crystal & symmetry & method & remark & energy of mixing from WO2 and MoO2 in the P63/mmc structure [meV/atom] \\
\hline
ordered Mo0.5W0.5O2 & P-6m2 & PBE+D3(BJ) & doubtful: the cell and its end members may not have kept one structure & 0.317 \\